Computed values

(110)-oriented Ta3WMo2 surface (space group P4/mmm, No. 123), 4.5 Å film
functional: PBEsol
workfunction: 4.65 eV

(001)-oriented CaIrGa4 surface (space group Pmma, No. 51), 6.9 Å film
functional: optB88-vdW
workfunction: 3.54 eV

(10-10)-oriented LuPtSn surface (space group P-62m, No. 189), 19.1 Å film
functional: HISS
workfunction: 3.57 eV

ordered LaP0.8As0.2, film with its surfaces parallel to the (001) planes, about 11 Å thick ({110} on the underlying cubic axes), with Sc for the outermost La
functional: PBEsol+SOC
workfunction: 4.39 eV

ordered Sb2S0.5Te2.5, phosphorus on the tellurium site (site 3 of 3) in a sheet, 1 in 10
functional: HSE06
workfunction: 4.98 eV

(10-10)-oriented Y4Zn3Al surface (space group R-3m, No. 166), 4.3 Å film
functional: PBEsol
workfunction: 3.28 eV

(010)-oriented Bi3SeS3 surface (space group P2_1/m, No. 11), 5.7 Å film
functional: rev-vdW-DF2
workfunction: 4.61 eV

Nb8Ir (space group I4/mmm), (100) surface, 9.7 Å film
functional: r2SCAN
workfunction: 3.72 eV

Sc3Ga2N5, (001) film, about 8 Å thick ({110} on the underlying cubic axes), with As for the outermost N
functional: MVS
workfunction: 4.44 eV

Hf2Nb3C2N3 (space group C2/m), (100) surface, 13.8 Å film
functional: r2SCAN
workfunction: 4.61 eV

(100)-oriented CaYSe2F surface (space group P4/nmm, No. 129), 5.9 Å film
functional: r2SCAN
remark: doubtful: the cell's symmetry or starting geometry may have kept it from a lower structure
workfunction: 4.75 eV

TaSn2S4Se2 (space group C2/m, No. 12), nanosheet, 1 layer
functional: rVV10
workfunction: 5.56 eV

ThPb3, film with its surfaces parallel to the (111) planes, about 11 Å thick, with Sn for the outermost Pb
functional: r2SCAN
workfunction: 3.83 eV

CaSn2Bi2 (space group R-3m), (10-11) surface, 11.6 Å film
functional: PBEsol
workfunction: 4.26 eV

(101)-oriented Si4C surface (space group I4_1/amd, No. 141), 10.4 Å film
functional: r²SCAN+D3(BJ)-ATM
workfunction: 5.15 eV

(11-20)-oriented Y4C2Te surface (space group R-3m, No. 166), 9.2 Å film
functional: PBEsol
workfunction: 3.19 eV

Zr2TaS6, nanosheet
functional: mBEEF
workfunction: 5.47 eV

(11-20)-oriented Ba2PdGe surface (space group R3m, No. 160), 4.5 Å film
functional: r²SCAN+SOC
workfunction: 2.65 eV

(0001)-oriented Fe6Ga surface (space group R-3m, No. 166), 11.4 Å film
functional: HISS
remark: doubtful: the cells may be in different spin or electronic states, so their differences needn't come from the stated change
workfunction: 3.60 eV

VCoPtPd (space group I-4m2), (100) surface, 3.7 Å film
functional: PBEsol
remark: doubtful
workfunction: 5.11 eV

RuPt8 (space group I4/mmm), (110) surface, 11.7 Å film
functional: r²SCAN+SOC
workfunction: 5.59 eV

(110)-oriented Y3Zn2Ga surface (space group P4/mmm, No. 123), 9.9 Å film
functional: TASK
workfunction: 3.27 eV

(100)-oriented Ta4AlSi surface (space group I422, No. 97), 9.3 Å film
functional: LDA
workfunction: 3.75 eV

(100)-oriented MnAlSi surface (space group P4/nmm, No. 129), 9.5 Å film
functional: optB86b-vdW
workfunction: 4.71 eV